DFT results

[r²SCAN] ScMg2Sn in P4/mmm: states at the Fermi level = 0.35 per eV per atom
[r²SCAN] hexagonal intermetallic Ba2Mg12Au7 in P-6: states at the Fermi level = 0.44 per eV per atom
[r²SCAN] cubic intermetallic Sc12Ni6Sn in Im-3: states at the Fermi level = 1.07 per eV per atom
[r2SCAN+rVV10] monoclinic La4Sb3N2 in C2/m: states at the Fermi level = 0.53 per eV per atom
[r²SCAN] Ca3IrN3 in P63/m: states at the Fermi level = 0.48 per eV per atom
[r²SCAN] monoclinic Sc2ZrTiP4 (scandium zirconium titanium phosphide) in P2/m: states at the Fermi level = 0.47 per eV per atom
[r²SCAN] Cu2Zn in Cmmm: states at the Fermi level = 0.26 per eV per atom
[r²SCAN] orthorhombic intermetallic Mg5ZnGa6 in Immm: states at the Fermi level = 0.32 per eV per atom
[r²SCAN] tetragonal intermetallic CoNi3Ga4 in I4/mmm: states at the Fermi level = 0.31 per eV per atom
[r²SCAN] Ti12ZnSn3 in Pmmm: states at the Fermi level = 0.80 per eV per atom
[r²SCAN] rhombohedral Sc6VO12 (scandium vanadium oxide) in R-3: states at the Fermi level = 0.43 per eV per atom
[r2SCAN+rVV10] monoclinic AgInTiTe3 (silver indium titanium telluride) in P21/m: states at the Fermi level = 0.098 per eV per atom